DFT results

- Ta2NbCrN4 (space group P3m1): DFT (PBE) density of states within about 0.2 eV of the Fermi level 0.330 states/eV per atom, spin polarisation near the Fermi level 1.62 %, largest spin moment on one atom 1.557 μB
- Sn3SiGe4 (space group R3), ε_biax = +1% in the (0001) plane: r2SCAN meta-GGA density of states within about 0.2 eV of the Fermi level 0.288 states/eV per atom, energy relative to the unstrained cell 1.370 meV/atom, mean in-plane stress, positive in tension 0.971 GPa
- Al2AsN (space group P4/mmm), under uniaxial strain of -4.5% in the [100] direction, other dimensions fixed: LDA (VWN) density of states within about 0.2 eV of the Fermi level 0.132 states/eV per atom
- Mg2SbSe2 (space group P6_3/mmc), lattice parameters set to Mg2SbTe2 values: DFT-LDA (remark: doubtful) density of states within about 0.2 eV of the Fermi level 1.185 states/eV per atom
- CoTe (space group P6_3/mmc): DFT (PBEsol) (remark: doubtful) density of states within about 0.2 eV of the Fermi level 0.921 states/eV per atom, mean Fermi velocity 3.021 10⁵ m/s
- EuGe2-type BaSi2: DFT (PBEsol) density of states within about 0.2 eV of the Fermi level 0.377 states/eV per atom, mean Fermi velocity 5.944 10⁵ m/s, shear modulus (Hill average) 38.09 GPa, Young's modulus (Hill average) 93.47 GPa, elastic constant C11 116.6 GPa, elastic constant C12 37.74 GPa
- BiRuO3 (space group R3c), ε_biax = +3% in the (0001) plane: WC density of states within about 0.2 eV of the Fermi level 0.632 states/eV per atom
- Hf5VC4 (space group P-3m1): DFT (PBE) (remark: doubtful: the k-mesh, or the interpolation on it, may be too coarse) density of states within about 0.2 eV of the Fermi level 0.334 states/eV per atom
- MnFeGe (space group P6_3/mmc), +1% equibiaxial strain in (0001), other strain components zero: DFT-LDA density of states within about 0.2 eV of the Fermi level 0.808 states/eV per atom, spin polarisation near the Fermi level 3.92 %, largest spin moment on one atom 2.053 μB, energy relative to the unstrained cell 4.130 meV/atom, mean in-plane stress, positive in tension 5.821 GPa
- CoAgInSb (space group Pmn21), on the lattice of CoAgAlSb: r2SCAN+rVV10 density of states within about 0.2 eV of the Fermi level 0.493 states/eV per atom
- hexagonal ReB2 (space group P6_3/mmc): DFT (PBE) density of states within about 0.2 eV of the Fermi level 0.213 states/eV per atom
- SbAlNP (space group P3m1), lattice parameters set to GaAlNP values: LDA+SOC density of states within about 0.2 eV of the Fermi level 0.179 states/eV per atom
- rock-salt InN, uniaxially strained by +0.8% along [001]: DFT (PBE) (remark: doubtful) density of states within about 0.2 eV of the Fermi level 0.017 states/eV per atom
- AgSbO3 (space group Pm-3m): AM05 (remark: doubtful) density of states within about 0.2 eV of the Fermi level 0.169 states/eV per atom
- HfNbO4 (space group P-4m2), lattice parameters set to HfTiO4 values: LAK density of states within about 0.2 eV of the Fermi level 0.703 states/eV per atom
- GdAg3B (space group Pm-3m): DFT (PBEsol) (remark: doubtful) density of states within about 0.2 eV of the Fermi level 0.933 states/eV per atom, spin polarisation near the Fermi level -50.57 %
- Ta2RuNiSi2 (space group R-3m), on the lattice of Hf2RuNiSi2: DFT-LDA density of states within about 0.2 eV of the Fermi level 0.488 states/eV per atom
- B2 CdAg: WC density of states within about 0.2 eV of the Fermi level 0.251 states/eV per atom, mean Fermi velocity 15.54 10⁵ m/s
- B2 CoFe (space group Pm-3m), at p = 5 GPa: DFT (PBEsol) density of states within about 0.2 eV of the Fermi level 0.739 states/eV per atom, mean Fermi velocity 3.793 10⁵ m/s, spin polarisation near the Fermi level -57.05 %, largest spin moment on one atom 2.716 μB [observed: CoFe (Pm-3m) at ambient pressure: ordered moment = 2.9 μB (for Fe)]
- Cu2ZrPd (space group P4/mmm): DFT-LDA density of states within about 0.2 eV of the Fermi level 0.777 states/eV per atom, mean Fermi velocity 3.632 10⁵ m/s
- SrZn2Ge2 (space group I4/mmm), uniaxially strained by +1% along [100]: DFT (PBEsol) density of states within about 0.2 eV of the Fermi level 0.227 states/eV per atom, energy relative to the unstrained cell 0.534 meV/atom, uniaxial stress, positive in tension 0.866 GPa
- MgMnAs2 (space group R3m), lattice parameters set to MgIrAs2 values: DFT-LDA density of states within about 0.2 eV of the Fermi level 0.562 states/eV per atom, mean Fermi velocity 3.582 10⁵ m/s, spin polarisation near the Fermi level 6.83 %, largest spin moment on one atom 2.535 μB
- TiWRu2 (space group P4/mmm): r2SCAN meta-GGA density of states within about 0.2 eV of the Fermi level 0.651 states/eV per atom, mean Fermi velocity 4.764 10⁵ m/s
- Pt3Pd3GeSi2 (space group Amm2): DFT (PBE) density of states within about 0.2 eV of the Fermi level 0.199 states/eV per atom